Calculated properties

* thermal ALD of TiSi on Si-terminated TiSi(210) (axes b < c < a) from Ti(N(CH3)2)4, then SiH3N(CH3)2, doses: 10 Pa for 2 s then 100 Pa for 10 s, with 5 s purges: a mean-field microkinetic model on RPBE//rev-vdW-DF2 (worse than guessing on published processes) (remark: this model missed its lab check; growth from the precursor alone may be false; the model has no sink for the precursor's carbon, so any that stays limits growth; saturation is unsure, as dense layers rebuild the surface; no growth of TiSi; that may be false, as this functional puts deposition too far uphill) net Si atom uptake per ALD cycle at 100 °C 0.00 atoms/nm², net Ti atom uptake per ALD cycle at 100 °C 0.00 atoms/nm², net Si atom uptake per ALD cycle at 200 °C 0.00 atoms/nm², net Ti atom uptake per ALD cycle at 200 °C 0.00 atoms/nm², net Si atom uptake per ALD cycle at 300 °C 0.00 atoms/nm², net Ti atom uptake per ALD cycle at 300 °C 0.00 atoms/nm²
* thermal ALD of ZrSi2 on ZrSi2(021) with Si termination (lattice axes c < a < b), ZrI4 then SiH4, doses: 10 Pa for 2 s then 100 Pa for 10 s, with 5 s purges: a mean-field microkinetic model on r²SCAN+rVV10//rev-vdW-DF2 (worse than guessing on published processes) (remark: this model missed its lab check; some by-products' volatility is assumed; no growth of ZrSi2; that may be false, as this functional puts deposition too far uphill) net Si atom uptake per ALD cycle at 200 °C 0.00 atoms/nm², net Zr atom uptake per ALD cycle at 200 °C 0.00 atoms/nm², net Si atom uptake per ALD cycle at 300 °C 0.00 atoms/nm², net Zr atom uptake per ALD cycle at 300 °C 0.00 atoms/nm², net Si atom uptake per ALD cycle at 400 °C 0.17 atoms/nm², net Zr atom uptake per ALD cycle at 400 °C 0.084 atoms/nm²